compound & symmetry & system & functional & result \\
\hline
Mn2ZnC & P63/mmc & (10-10) surface, 7.3 Å film & PBEsol & work function 4.01 eV \\
LaScAu4In2 & R-3m & Cd replacing Au (14-fold site), 1-in-16 replacement & HISS & density of states within about 0.4 eV of the Fermi level 0.338 states/eV per atom \\